## Hf3Ta3Ir10 in P2/m
LAK results
DOS within ~0.4 eV of EF: 0.407 states/eV per atom

## LaZnIn in C2/m
PBEsol results
DOS within ~0.4 eV of EF: 0.660 states/eV per atom
polycrystalline shear modulus in the Voigt-Reuss-Hill approximation: 36.05 GPa
aggregate Young's modulus Y (VRH): 89.59 GPa
Voigt-Reuss-Hill Poisson ratio ν_VRH: 0.242
polycrystalline P-wave velocity: 3.825 km s⁻¹
transverse elastic wave velocity in the polycrystal: 2.230 km s⁻¹